We ran GGA-PBEsol on BaSr₃Au₄Sb₄ (C2/m, No. 12) and found that its modulus of rigidity (Hill average) is 29.72 GPa, its E_Hill is 75.17 GPa, its Hill-averaged Poisson ratio is 0.265, its polycrystalline P-wave velocity is 3.347 km/s, its transverse sound velocity vt of the polycrystalline aggregate is 1.894 km/s and its Debye temperature derived from elastic moduli is 206.6 K.
We ran MACE-MPA-0 (machine-learned potential) on YAlCO (R-3m, No. 166) and found that its modulus of rigidity (Hill average) is 90.07 GPa, its E_Hill is 226.6 GPa, its c11 is 278.4 GPa, its c12 is 97.97 GPa, its c13 is 96.65 GPa and its c33 is 263.3 GPa.
We ran GAM on Ga₆P₂AsSb₃ (P3m1, No. 156) and found that its modulus of rigidity (Hill average) is 35.22 GPa, its E_Hill is 85.16 GPa, its c11 is 98.51 GPa, its c12 is 25.20 GPa, its c13 is 19.93 GPa and its c33 is 112.2 GPa.
We ran SevenNet-0 (machine-learned potential) on ordered FeAl₀.₅Ga₁.₅ (C2, No. 5) (remark: doubtful: it relaxed to a cell whose proportions differ from the given one's by over 8%) and found that its modulus of rigidity (Hill average) is 30.99 GPa, its E_Hill is 85.61 GPa, its maximum phonon frequency at Γ (simulation cell) is 306.5 cm⁻¹, its enthalpy of mixing ΔH_mix from the Fddd end members FeAl₂ and FeGa₂ is -10.51 meV atom⁻¹, its Hill-averaged Poisson ratio is 0.381 and its polycrystalline P-wave velocity is 4.698 km/s.
We ran PET-OMat-S+D3(BJ) (machine-learned potential) on Mg2AuGaSe4 (I-42m) and found that its modulus of rigidity (Hill average) is 16.49 GPa, its E_Hill is 45.08 GPa, its c11 is 72.04 GPa, its c12 is 53.75 GPa, its c13 is 47.46 GPa and its c33 is 67.20 GPa.
We ran GGA-PBEsol on ordered Ta₀.₇₅Nb₀.₂₅As (C2, No. 5) and found that its modulus of rigidity (Hill average) is 106.4 GPa, its E_Hill is 268.5 GPa, its maximum phonon frequency at Γ (simulation cell) is 296.8 cm⁻¹, its enthalpy of mixing ΔH_mix from the I41md end members TaAs and NbAs is -1.489 meV atom⁻¹, its Hill-averaged Poisson ratio is 0.262 and its polycrystalline P-wave velocity is 5.381 km/s.
When Si₃GeS₄Se₄ (Imm2, No. 44) is calculated with rVV10, the modulus of rigidity (Hill average) is 9.18 GPa, the E_Hill is 24.01 GPa, the maximum phonon frequency at Γ (simulation cell) is 550.7 cm⁻¹, the enthalpy of mixing ΔH_mix from the Cmmm end members SiSSe and GeSSe is 2.100 meV atom⁻¹ and the Hill-averaged Poisson ratio is 0.308.
We ran PET-OMat-S (machine-learned potential) on Nb₃Mo₃N₄ (P4mm, No. 99) and found that its modulus of rigidity (Hill average) is 135.5 GPa, its E_Hill is 352.2 GPa, its c11 is 481.9 GPa, its c12 is 279.6 GPa, its c13 is 156.2 GPa and its c33 is 497.8 GPa.
When CdHgSe2 (I-42d) is calculated with r²SCAN, the modulus of rigidity (Hill average) is 14.36 GPa, the E_Hill is 39.38 GPa, the c11 is 61.37 GPa, the c12 is 45.65 GPa and the c13 is 45.78 GPa.
When Hg₃S₂Se (Imm2, No. 44) is calculated with LDA, the modulus of rigidity (Hill average) is 15.55 GPa, the E_Hill is 43.08 GPa, the Hill-averaged Poisson ratio is 0.385, the polycrystalline P-wave velocity is 3.227 km/s, the transverse sound velocity vt of the polycrystalline aggregate is 1.397 km/s and the Debye temperature derived from elastic moduli is 158.8 K.
We ran PET-OMat-S (machine-learned potential) on Sr₂AuZn (R3m, No. 160) and found that its modulus of rigidity (Hill average) is 9.16 GPa, its E_Hill is 23.73 GPa, its c11 is 51.00 GPa, its c12 is 25.00 GPa, its c13 is 9.06 GPa and its c33 is 17.83 GPa.
When stannite Cu2HgSiTe4 (I-42m) is calculated with r²SCAN, the modulus of rigidity (Hill average) is 24.19 GPa, the E_Hill is 63.09 GPa, the c11 is 74.77 GPa, the c12 is 42.54 GPa and the c13 is 44.37 GPa.
When Ti₃Ni₂Ga (P4/mmm, No. 123) is calculated with PET-OMat-S (machine-learned potential), the modulus of rigidity (Hill average) is 40.30 GPa, the E_Hill is 109.5 GPa, the c11 is 152.5 GPa, the c12 is 108.5 GPa, the c13 is 119.0 GPa and the c33 is 170.9 GPa.
When InCuSn (F-43m, No. 216) is calculated with PET-OMat-S (machine-learned potential), the modulus of rigidity (Hill average) is 18.84 GPa, the E_Hill is 51.35 GPa, the c11 is 93.93 GPa, the c12 is 46.83 GPa, the c44 is 16.22 GPa and the Hill-averaged Poisson ratio is 0.363.
We ran PET-MAD-S 1.6 (machine-learned potential) on BeMg₃TeS₃ (R3m, No. 160) and found that its modulus of rigidity (Hill average) is 25.18 GPa, its E_Hill is 65.94 GPa, its c11 is 95.57 GPa, its c12 is 36.19 GPa, its c13 is 37.07 GPa and its c33 is 107.2 GPa.
We ran Stillinger-Weber (force field) on ordered ZnSe₀.₇₅Te₀.₂₅ (R3m, No. 160) and found that its modulus of rigidity (Hill average) is 31.90 GPa, its E_Hill is 83.91 GPa, its c11 is 140.7 GPa, its c12 is 63.38 GPa, its c13 is 45.59 GPa and its c33 is 104.3 GPa.
We ran PET-MAD-S 1.6 (machine-learned potential) on Nb₇V (I4/mmm, No. 139) and found that its modulus of rigidity (Hill average) is 13.92 GPa, its E_Hill is 40.16 GPa, its c11 is 136.6 GPa, its c12 is 120.2 GPa, its c13 is 96.48 GPa and its c33 is 157.9 GPa.
When GaN (Cmc2₁, No. 36) is calculated with GGA-PBEsol, the modulus of rigidity (Hill average) is 108.0 GPa, the E_Hill is 271.9 GPa, the c11 is 345.3 GPa, the c12 is 127.4 GPa, the c13 is 91.42 GPa and the c33 is 384.4 GPa. In experiments on GaN (wurtzite, P63mc), the shear modulus is 121 GPa (single crystal, indentation) and the Young's modulus is 287 GPa.
We ran GGA-PBEsol on ordered PbS₀.₄Se₀.₆ (R-3m, No. 166) and found that its modulus of rigidity (Hill average) is 31.19 GPa, its E_Hill is 78.92 GPa, its c11 is 95.75 GPa, its c12 is 28.83 GPa and its c13 is 43.72 GPa.
We ran PET-OMAD-S (machine-learned potential) on Tl₂AlH₅ (P4/mmm, No. 123) and found that its modulus of rigidity (Hill average) is 15.47 GPa, its E_Hill is 39.48 GPa, its c11 is 55.50 GPa, its c12 is 11.71 GPa, its c13 is 13.78 GPa and its c33 is 79.16 GPa.
When Zr₅Co (P4/mmm, No. 123) is calculated with EAM (force field), the modulus of rigidity (Hill average) is 34.24 GPa, the E_Hill is 92.49 GPa, the c11 is 141.3 GPa, the c12 is 72.43 GPa, the c13 is 95.25 GPa and the c33 is 120.5 GPa.
We ran GGA-PBEsol on La2Ga2O2Se3S (Pmc21) and found that its modulus of rigidity (Hill average) is 37.33 GPa, its E_Hill is 96.30 GPa, its maximum phonon frequency at Γ (simulation cell) is 657.5 cm⁻¹, its enthalpy of mixing ΔH_mix from the Pbcm end members LaGaOS₂ and LaGaOSe₂ is 7.402 meV atom⁻¹, its Hill-averaged Poisson ratio is 0.290 and its polycrystalline P-wave velocity is 4.524 km/s.
When LaCu₂InO₄ (P-3m1, No. 164) is calculated with vdW-DF-C09, the modulus of rigidity (Hill average) is 21.69 GPa, the E_Hill is 61.26 GPa, the c11 is 151.3 GPa, the c12 is 79.37 GPa and the c13 is 94.54 GPa.
When 3C-SiC (F-43m, No. 216) is calculated with GGA-PBEsol, the modulus of rigidity (Hill average) is 187.2 GPa, the E_Hill is 437.9 GPa, the c11 is 389.4 GPa, the c12 is 137.0 GPa, the c44 is 243.8 GPa and the Hill-averaged Poisson ratio is 0.170. As measured, it has a shear modulus of 168 GPa (β, ZnS type), a Young's modulus of 410 GPa (beta, ceramic, sintered), a C11 of 390 GPa (cubic), a C12 of 142 GPa (cubic), a C44 of 256 GPa (cubic) and a Poisson's ratio of 0.16 (β, cubic, polycrystal, CVD material).